First-principles data

Within HISS, BaIrPdIn2 (P4/nmm) is found to have a D(E) averaged from about 0.4 eV below to about 0.4 eV above E$_{F}$ of 0.444 states/eV per atom. Within MN12-L, 1T-NbS2 (P-3m1) is found to have a D(E) averaged from about 0.4 eV below to about 0.4 eV above E$_{F}$ of 0.525 states/eV per atom.